DFT results

Task: estimate the DD-r2SCAN result for a vacancy of As next to interstitial H in zinc-blende AlAs (space group F-43m) (in its lowest form at each charge) (remark: not checked against measurements).
Answer: lowest eigenvalue of the elastic dipole tensor in charge state 0 (positive for lattice expansion) -13.4 eV, intermediate eigenvalue of the elastic dipole tensor in charge state 0 (positive for lattice expansion) -11.4 eV and elastic dipole tensor, max. principal value (q = 0, > 0 for expansion) 0.3 eV